Si dangling bond (backed by two Ge and one O) with Al in place of the Si near the interface of HfO2/SiO2 on Si0.75Ge0.25(001) strained to Si, 0.4 Å into the Si0.75Ge0.25 from interface 4, lower (001) face of Si0.75Ge0.25 against SiO2
functional: HSE06
remark: one site in one model; a hybrid's energy for a metal is a doubtful reference; not checked against measurements
passivation reaction energy (negative if exothermic) exchanging atoms with fcc Al and Si (Fermi level at mid-gap of Si0.75Ge0.25): -0.72 eV

Si dangling bond (backed by three O) with Al in place of the Si near the interface of SiO2 on Si(001), depth in a-SiO2 = 3.1 Å, relative to interface 1
functional: HISS
remark: one site in one model; a hybrid's energy for a metal is a doubtful reference; not checked against measurements
passivation reaction energy (negative if exothermic) exchanging atoms with fcc Al and Si (Fermi level at mid-gap of Si): -1.78 eV